When the etch step F2(g) → F (on a further Si and a further Si) + F (on a further Si), with the surface's Si-Si parted (the first reaction of F2 near the C-Si back bond of (*Si)CF3; once the site has reacted with 2 F2; C in place of the reacting Si atom) on F/Si(100)-(2×1) with F-Si-Si-F dimers (1.18 nm² surface cell) is calculated with r2SCAN+rVV10 (remark: the saddle may be that of another motion), the μ⊥(TS) − μ⊥(initial surface) per cell, positive toward the vacuum is 0.02 e Å and the transition-state Hirshfeld charge of the reacting silicon atom is 0.07 e.

We ran r2SCAN+rVV10 on the etch step (*O)2Si(CH3)2 + H2O(g) → (*O)Si(CH3)2(OH) + *OH (H2O breaking the Si-O back bond) on a-SiO2 (4.1 Si-CH3/nm²) (Si site, starting coordination 2 O (1.64, 1.65 Å) + 2 C (1.84, 1.85 Å), rupture of the 1.64 Å bond, lateral cell area 1.45 nm²) (remark: may include the release of crowding strain; one patch of a glass that a learned potential made; one site of one small amorphous model) and found that its outward dipole moment of the cell with the products adsorbed, relative to the unreacted surface is -0.03 e Å.